Simulation summary

With HSE, we obtain for Zr<sub>4</sub>IrRhCo<sub>2</sub> [Amm2] a formation energy from the elements of -0.54 eV per atom. Calculations on RbKNaReO<sub>4</sub> [I-4] with SCAN+rVV10 yield a mean atomic volume of 17.4 Å³ per atom. Calculations on a neutral Ta-on-La antisite in Sr2LaTaO6 [P21/c] (40-atom cell) with Hartree-Fock (remark: doubtful) yield a calculated maximum gap around the Fermi energy of 6.745 eV. With DFT-LDA, we obtain for Mo<sub>4</sub>Co<sub>3</sub> [P6/mmm] (remark: doubtful: it includes the strain energy of another functional's geometry) a formation energy from the elements of -0.02 eV per atom.